reaction Zr(C2H5)Cp2Cl* → ZrCp2Cl* + C2H5* on Al-terminated D023-ZrAl3(110); rev-vdW-DF2; d(Zr–C) at the transition state for the bond being cleaved: 2.56 Å; ν‡ (magnitude of the imaginary frequency, fixed slab): 314 cm⁻¹; q_ads(TS), net Bader charge: -0.50 e; ZPE(TS) − ZPE(reactant state): -0.03 eV